DFT results

With GFN1-xTB (tight binding), we obtain for ZrS3 (P21/m) (+2% uniaxial strain along [100], other dimensions held) (remark: doubtful: it relaxed to a cell whose proportions differ from the given one's by over 8%) a frequency of the lowest Γ-point optical mode (negative values denote imaginary frequencies) of 76.80 cm^-1.
Calculations on chalcopyrite AgAlTe<sub>2</sub> (under uniaxial strain of -1.6% in the [110] direction) with r2SCAN+SOC yield a strain energy of 1.184 meV/atom and a σ (uniaxial, tension positive) of -0.771 GPa.
Calculations on L10 MnAl ((110)-plane biaxial strain: -2.4%) with DFT-r2SCAN yield an atomic volume of 13.1 A^3/atom.
With DFT-PBEsol, we obtain for MnGa4 (Im-3m) (+2% biaxial strain in the (001) plane, other dimensions held) a magnetic moment of 0.00 μ_B/atom.